With TASK, we obtain for tetragonal HfO<sub>6</sub>Sr<sub>2</sub>Ti in I4/m, No. 87 (remark: doubtful) a hole mass (harmonic mean over directions) of 1.725 m_e. Calculations on V substituting for Zn (site 2 of 4) in Cd3HgZn4Te8 in R3m (1 in 12) with HSE06 hybrid DFT yield a calculated widest gap near the Fermi level of 0.901 eV, a calculated gap between filled and empty levels of 0.901 eV, a net spin moment of the cell of 3 μB and a largest spin moment on one atom of 2.708 μB. With DFT-LDA, we obtain for a neutral S-on-Sn antisite (next to 6 S) in ZrSnS3Se in C2/m (24-atom cell, from the pure elements) (remark: doubtful: it includes the strain energy of another functional's geometry) a formation energy of 2.04 eV. With r2SCAN meta-GGA, we obtain for hexagonal GeRhTi in P6<sub>3</sub>/mmc, No. 194 a formation energy of -0.78 eV per atom. With HSE06 hybrid DFT, we obtain for Li incorporated on the Zn sublattice in hexagonal KSbZn in P-6m2, No. 187 (1/8 substitution) (remark: doubtful) a calculated widest gap near the Fermi level of 1.144 eV, a net spin moment of the cell of 0.000 μB and a largest spin moment on one atom of 0.000 μB. With HSE03, we obtain for the (010) surface plane of monoclinic BGa<sub>4</sub>NP<sub>4</sub> in Cm, No. 8 (7.2 Å thick layer) a calculated band gap of 1.63 eV. With MACE-MPA-0 (machine-learned potential), we obtain for ThNpO2Se2 in Imma a formation energy of -2.59 eV per atom. Calculations on the (11-20) surface plane of trigonal Cl<sub>6</sub>GeKV in P312, No. 149 (6.5 Å thick layer) with HSE06 hybrid DFT yield a calculated band gap of 3.17 eV.